{"compound": "InGaZnO4 (amorphous)", "system": "O atom (neighbours Ga at 2.07 Å (which has 5 O), In at 2.09 Å (5 O), In at 2.13 Å (6 O), Zn at 2.27 Å (5 O)), defect-free, quenched sample 7, rearranged to a lower form, 1 eV broadening, energy scale calibrated to ZnO's measured peak", "method": "r2SCAN with a full core hole", "remark": "such values missed their lab check; a learned potential made the glass", "O K-edge absorption onset at a cross section of 0.25 Mb [eV]": 531.25, "centre of gravity of the oxygen K-edge X-ray absorption spectrum over 528–548 eV [eV]": 538.30, "O K-edge XAS peak position (1st of 2 peaks) [eV]": 533.0, "O K-edge XAS peak position (peak 2 of 2) [eV]": 538.9}